Simulation summary

monoclinic ZrO₂, space group P21/c, doped with barium (3.12% of cation sites) and containing 1.56% compensating oxygen vacancies, film constrained in plane to the (001) net of the polar phase, biaxially strained by +2%, own lowest-energy orientation, alloy modeled by one Zr₃₁BaO₆₃ SQS
functional: DFT (LDA)
remark: not checked against measurements
energy difference from the polar Pca2_1 film, E − E_film(Pca2_1): -49.7 meV per formula unit

polar Pca2₁ orthorhombic HfO₂, -1% biaxial strain relative to the polar phase's (101) plane, lowest-energy orientation for this phase
functional: DFT (r2SCAN)
remark: not checked against measurements
energy difference from the polar Pca2_1 film, E − E_film(Pca2_1): 0.0 meV per formula unit

Ti-alloyed polar Pca2₁ ZrO₂ with Ti on 6.25% of cation sites, film constrained in plane to the (111) net of the polar phase, biaxially strained by -3%, own lowest-energy orientation, alloy modeled by one Zr₃₀Ti₂O₆₄ SQS
functional: DFT (LDA)
remark: not checked against measurements
energy difference from the polar Pca2_1 film, E − E_film(Pca2_1): -0.8 meV per formula unit

Ce-alloyed polar Pca2₁ Hf₀.₅Zr₀.₅O₂ with Ce on 6.25% of cation sites, film constrained in plane to the (001) net of the polar phase, biaxially strained by -2%, own lowest-energy orientation, alloy modeled by one Hf₁₅Zr₁₅Ce₂O₆₄ SQS
functional: DFT (LDA)
remark: not checked against measurements
energy difference from the polar Pca2_1 film, E − E_film(Pca2_1): -24.4 meV per formula unit

monoclinic Hf₀.₅Zr₀.₅O₂ (P21/c), film constrained in plane to the (001) net of the polar phase, biaxially strained by 0%, own lowest-energy orientation, alloy modeled by one Hf₁₆Zr₁₆O₆₄ SQS
functional: DFT-PBEsol
remark: not checked against measurements
energy difference from the polar Pca2_1 film, E − E_film(Pca2_1): -50.7 meV per formula unit

tetragonal P42/nmc ZrO₂ with Y substituting 6.25% of the cation sites and charge-compensating vacancies on 1.56% of the O sites, film constrained in plane to the (001) net of the polar phase, biaxially strained by 0%, own lowest-energy orientation, alloy modeled by one Zr₃₀Y₂O₆₃ SQS
functional: DFT-PBEsol
remark: the same calculation in r2SCAN+rVV10 missed its lab check
energy difference from the polar Pca2_1 film, E − E_film(Pca2_1): 9.6 meV per formula unit

antipolar orthorhombic (Pbca) Hf₀.₅Zr₀.₅O₂ doped with 6.25 cat.% Sc, charge-compensated by oxygen vacancies on 1.56% of the O sites, film constrained in plane to the (001) net of the polar phase, biaxially strained by +1%, own lowest-energy orientation, alloy modeled by one Hf₁₅Zr₁₅Sc₂O₆₃ SQS
functional: DFT-PBEsol
remark: not checked against measurements
energy difference from the polar Pca2_1 film, E − E_film(Pca2_1): -15.1 meV per formula unit

polar orthorhombic (Pca21) Hf0.5Zr0.5O2 with Ca on 3.12% of the cation sites and compensating vacancies on 1.56% of the O sites, clamped to the polar phase's (111) plane at -2% biaxial strain, in its own lowest orientation, one quasi-random Zr16Hf15CaO63 cell
functional: DFT (LDA)
remark: not checked against measurements
energy difference from the polar Pca2_1 film, E − E_film(Pca2_1): 0.0 meV per formula unit

polar orthorhombic (Pca21) ZrO₂ with Sr on 3.12% of the cation sites and compensating vacancies on 1.56% of the O sites, film constrained in plane to the (001) net of the polar phase, biaxially strained by +2%, own lowest-energy orientation, alloy modeled by one Zr₃₁SrO₆₃ SQS
functional: HSE06 on r²SCAN+rVV10 geometries
remark: not checked against measurements
energy difference from the polar Pca2_1 film, E − E_film(Pca2_1): -15.0 meV per formula unit

P21/c monoclinic phase of Hf₀.₅Zr₀.₅O₂ with Ge dopants occupying 6.25% of cation sites, film constrained in plane to the (001) net of the polar phase, biaxially strained by -3%, own lowest-energy orientation, alloy modeled by one Hf₁₅Zr₁₅Ge₂O₆₄ SQS
functional: r²SCAN+rVV10
remark: not checked against measurements
energy difference from the polar Pca2_1 film, E − E_film(Pca2_1): -41.8 meV per formula unit

tetragonal P42/nmc Hf₀.₅Zr₀.₅O₂ with Mg substituting 3.12% of the cation sites and charge-compensating vacancies on 1.56% of the O sites, film constrained in plane to the (001) net of the polar phase, biaxially strained by -1%, own lowest-energy orientation, alloy modeled by one Zr₁₆Hf₁₅MgO₆₃ SQS
functional: DFT (LDA)
remark: the same calculation in r2SCAN+rVV10 missed its lab check
energy difference from the polar Pca2_1 film, E − E_film(Pca2_1): 23.2 meV per formula unit

polar orthorhombic (Pca21) HfO2 with Ba on 3.12% of the cation sites and compensating vacancies on 1.56% of the O sites, clamped to the polar phase's (111) plane at -2% biaxial strain, in its own lowest orientation, one quasi-random Hf31BaO63 cell
functional: HSE06 on r²SCAN+rVV10 geometries
remark: not checked against measurements
energy difference from the polar Pca2_1 film, E − E_film(Pca2_1): 0.0 meV per formula unit